Computed values

Task: estimate the r²SCAN+rVV10 result for K4CrAsP2 (I4/m).
Answer: net moment 0.25 μB/atom